According to r2SCAN with HSE06 band edges, F on O's site in Y2SiO5 (P21/c) (site 4e at 0.11 0.12 0.94) (remark: further charges may be stable) has a FWHM at 300 K of the luminescence from hole capture by a centre of charge 0 of 0.70 eV.

According to r2SCAN+rVV10 with HSE06 band edges, Mo vacancy in MoTe2 (P-6m2) (site 2g at 0 0 0.25) (remark: further charges may be stable) has a FWHM at 300 K of the luminescence from hole capture by a centre of charge -1 of 0.17 eV.

According to r2SCAN with HSE06 band edges, a tungsten dopant on a niobium site (W(Nb)) in monoclinic InNbO4 (indium niobate) (C2/m) (remark: further charges may be stable) has a FWHM at 300 K of the luminescence from hole capture by a centre of charge 0 of 0.65 eV.

According to r2SCAN with HSE06 band edges, V on Ge's site in GeSi3O8 (P3221) has an emission FWHM at 300 K for electron capture in charge state +1 of 0.85 eV.

At the r2SCAN with HSE06 band edges level, a missing oxygen atom (v(O)) in monoclinic K3Sm(PO4)2 (P2_1/m) (crystallographic site 2e, x/a = 0.94, y/b = 0.25, z/c = 0.9) (remark: further charges may be stable; By its imaginary polar vibration the perfect crystal would distort at 0 K, and these numbers are for the undistorted form) shows an emission FWHM at 300 K for electron capture in charge state +1 of 0.93 eV.

According to r2SCAN+rVV10 with HSE06 band edges, a fluorine dopant on a sulfur site (F(S)) in orthorhombic ordered W0.5Mo0.5S2 (Amm2) (4d site at (0, 0.12, 0.33)) has an emission FWHM at 300 K for electron capture in charge state +1 of 0.29 eV.

At the r2SCAN with HSE06 band edges level, C vacancy in 21R-SiC (R3m) (site 3a at 0 0 0.13) shows a FWHM at 300 K of the luminescence from hole capture by a centre of charge +1 of 0.50 eV.

According to r2SCAN with HSE06 band edges, a tantalum dopant on a titanium site (Ta(Ti)) in rhombohedral ZnTiF6 (zinc hexafluorotitanate) (R-3) (remark: further charges may be stable; Its formation energy is below zero at every Fermi level, so either the crystal takes up this defect in bulk, or a competing phase that would limit it isn't listed) has a FWHM at 300 K of the luminescence from hole capture by a centre of charge 0 of 0.70 eV.

At the r2SCAN with HSE06 band edges level, a tungsten dopant on a tantalum site (W(Ta)) in rhombohedral Li2TaNbO6 (R3) (remark: further charges may be stable) shows a FWHM at 300 K of the luminescence from hole capture by a centre of charge 0 of 0.59 eV.

At the r2SCAN with HSE06 band edges level, a nickel dopant on a zinc site (Ni(Zn)) in rhombohedral ordered ZnSe0.75S0.25 (R3m) (Wyckoff position 3a (0, 0, 0.25)) shows a FWHM at 300 K of the luminescence from hole capture by a centre of charge -1 of 0.25 eV.

According to r2SCAN with HSE06 band edges, a missing fluorine atom (v(F)) in monoclinic KBOF2 (P2_1/c) (crystallographic site 4e, x/a = 0.49, y/b = 0.65, z/c = 0.07) (remark: further charges may be stable) has a FWHM at 300 K of the luminescence from hole capture by a centre of charge 0 of 1.23 eV.

At the r2SCAN with HSE06 band edges level, an antimony dopant on a germanium site (Sb(Ge)) in monoclinic Zn2Ge2As3P (C2) shows a FWHM at 300 K of the luminescence from hole capture by a centre of charge 0 of 0.24 eV.